Task: estimate the rVV10 result for Y₂OBr₂ in C2/m, No. 12.
Answer: energy of formation -2.5 eV/atom

Task: estimate the PBEsol result for PbCdSn₂SeS₃ in Cm, No. 8.
Answer: energy of formation -0.5 eV/atom

Task: estimate the rev-vdW-DF2 result for RuCu4Ni4 in I4/mmm (remark: doubtful: it includes the strain energy of another functional's geometry).
Answer: energy of formation 0.1 eV/atom

Q: What does HSE06 give for TiSi₄C₅ in Cm, No. 8 (remark: doubtful: it includes the strain energy of another functional's geometry)?
A: The energy of formation is -0.2 eV/atom.

Q: What does PBEsol+D3(BJ) give for Cs₂AgCl₇ in I4/mmm, No. 139 (remark: doubtful: it includes the strain energy of another functional's geometry)?
A: The energy of formation is -1.2 eV/atom.

Q: What does HSE06 give for La2Zn6Ge3 in P-62m (remark: doubtful: it includes the strain energy of another functional's geometry)?
A: The energy of formation is -0.5 eV/atom.

Task: estimate the r²SCAN result for Sc₄SnGeN in Cmcm, No. 63.
Answer: energy of formation -1.2 eV/atom

Task: estimate the HSE06 result for monoclinic AlNbO4 in C2/m.
Answer: energy of formation -3.0 eV/atom

Task: estimate the HSE06 result for Mg2B in P-3m1.
Answer: energy of formation 0.0 eV/atom

Task: estimate the PBEsol+D3(BJ) result for LiHg2InS4 in Pmn21 (remark: doubtful: it includes the strain energy of another functional's geometry).
Answer: energy of formation -0.7 eV/atom

Q: What does MACE-MPA-0 (machine-learned potential) give for TaCrMo4C4 in P2/m?
A: The energy of formation is -0.2 eV/atom.

Task: estimate the HSE06 result for TaNbC in P3m1, No. 156 (remark: doubtful: it includes the strain energy of another functional's geometry).
Answer: energy of formation -0.7 eV/atom

Q: What does PET-OMAD-S (machine-learned potential) give for HfRuPdGa in I4̄m2, No. 119?
A: The energy of formation is -0.7 eV/atom.

Q: What does rSCAN give for LaPd4In2 in I4/mmm (remark: doubtful: it includes the strain energy of another functional's geometry)?
A: The energy of formation is -0.8 eV/atom.

Task: estimate the r²SCAN result for Ni₃PtPd₃Al in C2/c, No. 15.
Answer: energy of formation -0.3 eV/atom

Q: What does PBEsol give for Rb₂KOCl in Cmcm, No. 63?
A: The energy of formation is -1.4 eV/atom.

Task: estimate the HSE06 result for ZrMnZn₃Cu in R3m, No. 160 (remark: doubtful: it includes the strain energy of another functional's geometry).
Answer: energy of formation -0.1 eV/atom

Task: estimate the PBEsol result for Mg₂LaZn₂ in I4/mmm, No. 139.
Answer: energy of formation -0.2 eV/atom

Task: estimate the r2SCAN+rVV10 result for RuOs2P12 in P-1 (remark: doubtful: it includes the strain energy of another functional's geometry).
Answer: energy of formation -0.5 eV/atom

Task: estimate the MACE-MPA-0 (machine-learned potential) result for CaMnSb₂ in P4/nmm, No. 129 (remark: not the ground state).
Answer: energy of formation -0.4 eV/atom

Task: estimate the r²SCAN result for Cu₃Au₃Ag₂In₆Sn₂ in Fmm2, No. 42.
Answer: energy of formation 0.0 eV/atom

Q: What does vdW-DF2 give for La₂Rh₂Pd in Immm, No. 71 (remark: doubtful: it includes the strain energy of another functional's geometry)?
A: The energy of formation is -0.8 eV/atom.

Task: estimate the PBEsol result for PdTeSe in P2₁/m, No. 11.
Answer: energy of formation -0.3 eV/atom

Task: estimate the PBEsol result for Ho₂PdZn in P4/mmm, No. 123.
Answer: energy of formation -0.6 eV/atom

Q: What does MACE-MPA-0 (machine-learned potential) give for Pd₂PtNi₅ in Cmmm, No. 65?
A: The energy of formation is 0.0 eV/atom.

Q: What does r²SCAN give for Li2TlCl3 in Immm?
A: The energy of formation is -1.8 eV/atom.

Q: What does MACE-MPA-0 (machine-learned potential) give for Ta12FeOsRu2 in Cm?
A: The energy of formation is -0.2 eV/atom.

Task: estimate the vdW-DF-cx result for Cd8Zr3TiO16 in P2 (remark: doubtful: it includes the strain energy of another functional's geometry).
Answer: energy of formation -2.3 eV/atom

Task: estimate the PBEsol result for Ti₃Nb₂Cr₂ in C2/m, No. 12.
Answer: energy of formation 0.1 eV/atom

Q: What does PET-OMat-S (machine-learned potential) give for CaAg2SnGe in Cmcm?
A: The energy of formation is -0.3 eV/atom.

Task: estimate the optPBE-vdW result for TaWS₄ in Pmma, No. 51.
Answer: energy of formation -1.1 eV/atom

Q: What does MS0 give for MgSe2 in C2/m (remark: doubtful: it relaxed to a cell whose proportions differ from the given one's by over 8%)?
A: The energy of formation is -0.9 eV/atom.